Simulation summary

Compound & System & Method & Remark & Result \\
\hline
(20-23) twin boundary in WC-type WC & - & PBEsol + Landauer transport & the same calculation in r2SCAN missed its lab check on pure metals' clean boundaries & resistance–area product (RA) 5.07 fΩ m²; mean electron reflection probability 59.9 %; area-normalised Landauer conductance, G/A 0.1180 ×10¹⁵ S/m² \\
an interstitial H2 molecule in amorphous In-Zn oxide (In:Zn = 1:3) & mean over sites beside voids & r2SCAN + transition-state theory & a learned potential made the glass; not checked against measurements & log10 of the lowest-barrier hop rate per second for H$_2$ migration, charge 0, at 100 °C 0.4; log10 of the lowest-barrier hop rate per second for H$_2$ migration, charge 0, at 250 °C 3.9; log10 of the lowest-barrier hop rate per second for H$_2$ migration, charge 0, at 400 °C 5.9 \\